[r2SCAN] ZrSn3S5BrTe2 (P1), middle pair: DOS within ~0.4 eV of EF = 0.242 states/eV per atom
[HSE06] Nb₂B₃ (No. 15): DOS within ~0.4 eV of EF = 0.238 states/eV per atom
[PBEsol] Pd₂Ni (No. 2): DOS within ~0.4 eV of EF = 1.535 states/eV per atom, spin polarization around the Fermi energy = -47.68 %, largest atomic spin magnetic moment = 0.895 μ_B
[HSE06] Ta₅TiC₅Si (No. 8), neutral H interstitial (Hᵢ), supercell of 36 atoms: DOS within ~0.4 eV of EF = 0.260 states/eV per atom
[r2SCAN] Ba₄SrInAl₅ (No. 187), La incorporated on the Ba sublattice (La_Ba) (14-fold site), 1 out of 12: DOS within ~0.4 eV of EF = 0.608 states/eV per atom
[r2SCAN-L] Pd₃Te₂ (No. 63), Pt incorporated on the Pd sublattice (Pt_Pd) (9-fold site), Pt doping level: 8.33%: DOS within ~0.4 eV of EF = 0.560 states/eV per atom
[r2SCAN] MgCuIn₄ (No. 140), Cd incorporated on the Mg sublattice (Cd_Mg), 1 out of 4: DOS within ~0.4 eV of EF = 0.285 states/eV per atom
[HSE06] Nb₅Si₃ (pentaniobium trisilicide) (No. 193), Li incorporated on the Si sublattice (Li_Si), 1 out of 12 (remark: doubtful: the average over energy may be far from the value at the Fermi level itself, and can even change the other way): DOS within ~0.4 eV of EF = 0.465 states/eV per atom
[LDA] Cu₂ZnSnSe₂Te₂ (No. 42), neutral Se-site vacancy (V_Se), supercell of 32 atoms: DOS within ~0.4 eV of EF = 0.186 states/eV per atom
[SCAN] Fe₂CoGe (No. 216), Cu incorporated on the Fe sublattice (Cu_Fe) (next to 4 Fe and 4 Ge), Cu doping level: 25%: DOS within ~0.4 eV of EF = 0.448 states/eV per atom, spin polarization around the Fermi energy = -24.73 %, total magnetization of the cell = 10.88 μ_B, largest atomic spin magnetic moment = 2.933 μ_B
[r2SCAN] Nb3Mo2CrC6 (C2/m): DOS within ~0.4 eV of EF = 0.513 states/eV per atom, spin polarization around the Fermi energy = -2.64 %, largest atomic spin magnetic moment = 1.768 μ_B
[HSE06] Rh3Ga4 (R-3m), neutral Rh vacancy (11-fold site), 28-atom cell: DOS within ~0.4 eV of EF = 0.303 states/eV per atom
[LDA] In₄AsSb₃ (No. 2): DOS within ~0.4 eV of EF = 0.554 states/eV per atom
[r2SCAN] Sr₃ZnN (No. 166), Ni incorporated on the Zn sublattice (Ni_Zn), 1 out of 7: DOS within ~0.4 eV of EF = 0.687 states/eV per atom
[HISS] Au3In4Sb2 (P3m1), Ni substituting for Au (next to 7 In and 1 Sb), 1 in 12: DOS within ~0.4 eV of EF = 0.282 states/eV per atom
[LDA] Cu₃Sn (No. 194), Au incorporated on the Sn sublattice (Au_Sn), Au doping level: 16.7%: DOS within ~0.4 eV of EF = 0.292 states/eV per atom
[HSE06] Zr₆C₅O (No. 12): DOS within ~0.4 eV of EF = 0.174 states/eV per atom
[HSE06] Hf₃C₂Sb (No. 194), neutral Hf-site vacancy (V_Hf) (3-fold site), supercell of 48 atoms: DOS within ~0.4 eV of EF = 0.269 states/eV per atom
[OFR2] YScSe₂ (No. 166): DOS within ~0.4 eV of EF = 0.572 states/eV per atom
[LDA] Y₂Nb₁₆C₉ (No. 160), pair in the far arrangement: DOS within ~0.4 eV of EF = 0.642 states/eV per atom
[rMS-RPBEl] Y6In2N (Fm-3m) (remark: doubtful): DOS within ~0.4 eV of EF = 0.740 states/eV per atom
[HSEsol] Ru2AlSi (P4/mmm), Ir substituting for Ru, 1 in 16: DOS within ~0.4 eV of EF = 0.189 states/eV per atom
[HSE06] NbW₇ (No. 123), Ti incorporated on the W sublattice (Ti_W) (site 4 of 4), 1 out of 28: DOS within ~0.4 eV of EF = 0.321 states/eV per atom
[r2SCAN+SOC] TiV₅Pd₂ (No. 115), Ta incorporated on the Ti sublattice (Ta_Ti), 1 out of 4: DOS within ~0.4 eV of EF = 1.157 states/eV per atom